Computed values

According to r²SCAN, an O atom (neighbours Ga at 1.98 Å (which has 5 O), Zn at 1.98 Å (4 O), Zn at 2.01 Å (4 O), In at 2.31 Å (5 O); 2.42 Å from the defect) at an O vacancy with one H 4.3 Å away (charge 0; as H on metal; the missing O was bonded to 3 Ga; the metals nearest to the vacant site are Ga at 1.7 Å, Zn at 2.0 Å, In at 2.1 Å, Ga at 3.1 Å and Zn at 3.4 Å) in amorphous mixed oxide of indium, gallium and zinc in the atomic proportions 1:4:1 (remark: not checked against measurements; a learned potential made the glass; this form is never the stable one in HSE06) has a ¹⁷O isotropic hyperfine coupling constant of -36.0 MHz, a smallest-magnitude principal value of the ¹⁷O hyperfine tensor of -27.1 MHz, an intermediate-magnitude principal value of the ¹⁷O hyperfine tensor of -27.4 MHz and an oxygen-17 principal hyperfine parameter A of largest magnitude of -53.5 MHz.